{"compound": "Pb2ZrO6", "space_group": "P42/mnm", "method": "r²SCAN", "shear modulus [GPa]": 68, "E-modulus [GPa]": 180}
{"compound": "TlLa₂BiO₇", "space_group": "No. 91", "method": "HSE", "computed smallest direct gap [eV]": 1.38, "computed energy gap including spin-orbit interaction [eV]": 1.40}
{"compound": "Cs₂Au", "space_group": "No. 136", "method": "r2SCANh", "net spin moment [Bohr magnetons per atom]": 0.3}
{"compound": "PbLuO₂", "space_group": "No. 166", "method": "r²SCAN", "shear modulus [GPa]": 43, "E-modulus [GPa]": 114}
{"compound": "Sb₈Te", "space_group": "No. 164", "system": "(011̄1) surface", "method": "r2SCAN+D4", "surface energy per unit area [J m-2]": 0.4}
{"compound": "Mg2Cu3Si", "space_group": "P63/mmc", "system": "(21-30) surface", "method": "r²SCAN", "surface energy per unit area [J m-2]": 1.5}
{"compound": "LaMnTi₂O₆", "space_group": "No. 26", "method": "r²SCAN", "net spin moment [Bohr magnetons per atom]": 0.0}
{"compound": "Ag9Au17Bi", "space_group": "Imm2", "method": "r²SCAN", "shear modulus [GPa]": 26, "E-modulus [GPa]": 74}
{"compound": "half-Heusler TiIrAs", "space_group": "F-43m", "method": "r²SCAN", "average volume per atom [Å³ per atom]": 17}
{"compound": "SiSeS", "space_group": "No. 14", "method": "HSE", "computed bandgap energy [eV]": 3.6}
{"compound": "mcconnellite (copper(I) chromite)", "method": "r2SCAN+U", "crystallographic density Dx [g/cm³]": 5.62, "formation energy ΔEcp relative to the most competing phases [meV/atom]": -50}
{"compound": "Cs₁₂HfSiTe₂F₁₆", "space_group": "No. 123", "method": "G₀W₀@r2SCAN", "computed Eg (G0W0) [eV]": 4.60}
{"compound": "NaLi₂Ge₃SeS₅", "space_group": "No. 2", "method": "the study of doping limits (r2SCAN, against HSE06's band edges)", "n-type doping limit (E_CBM − EF) [eV]": 0.78}
{"compound": "GeOF₂", "space_group": "No. 62", "method": "HSE", "computed bandgap energy [eV]": 5.3}
{"compound": "Sr2P7I", "space_group": "P213", "system": "(210) surface", "method": "r²SCAN", "remark": "perhaps lowered by a distortion", "surface energy per unit area [J m-2]": 0.3}
{"compound": "Mo₃Ru", "space_group": "No. 223", "system": "(221) surface", "method": "r²SCAN", "surface energy per unit area [J m-2]": 3.1}
{"compound": "Sc4Ti3O12", "space_group": "P-1", "system": "N on O's site", "method": "r2SCAN, against HSE06's band edges", "classical energy barrier to non-radiative capture at the defect [eV]": 0.69}
{"compound": "KCuTe", "space_group": "No. 194", "method": "HSE", "computed bandgap energy [eV]": 1.6}
{"compound": "KCo₃Al₆P₂", "space_group": "No. 99", "system": "without spin polarization", "method": "r²SCAN", "computed bandgap energy [eV]": 0.0}
{"compound": "ordered KGa₀.₅Al₀.₅Te₂", "space_group": "No. 121", "system": "(110) surface", "method": "r2SCAN+rVV10", "surface energy per unit area [J m-2]": 0.3}
{"compound": "Ag₂In₈As₇Te₃", "space_group": "No. 1", "method": "r²SCAN", "crystallographic density Dx [g/cm³]": 5.70, "formation energy ΔEcp relative to the most competing phases [meV/atom]": 45, "atomisation energy per atom [eV/atom]": 2.91, "D(EF) [per eV per atom]": 0.01}
{"compound": "orthorhombic Ba2SiO4", "space_group": "Pnma", "experiment": "density 5.48 g/cm³ (Eu2+-activated phosphor)", "method": "r²SCAN", "crystallographic density Dx [g/cm³]": 5.44, "formation energy ΔEcp relative to the most competing phases [meV/atom]": -76, "atomisation energy per atom [eV/atom]": 6.14}
{"compound": "MgIr₂Al", "space_group": "No. 225", "system": "(110) surface", "method": "r²SCAN", "work function [eV]": 4.6}
{"compound": "gallium orthoarsenate (GaAsO₄)", "space_group": "No. 20", "method": "r²SCAN", "computed bandgap energy [eV]": 4.2}